First-principles data

According to optB86b-vdW, MgCu2 intermetallic (Fd-3m) has a sound velocity, longitudinal of 5.01 km/s, a transverse sound velocity v_t of 2.56 km/s and a Debye temp. of 351 K. Measurements on it find a Debye temperature of 332 K (C15).